Computed values

With r²SCAN, we obtain for BaNiAgP (space group P4/nmm) a bandwidth of hyperbolic dispersion of 0.00 eV and a mean interband ε″ (800–2500 nm) of 20.
Calculations on FeCo5 (space group Cmmm) with r²SCAN yield a bandwidth of hyperbolic dispersion of 0.00 eV and a mean interband ε″ (800–2500 nm) of 30.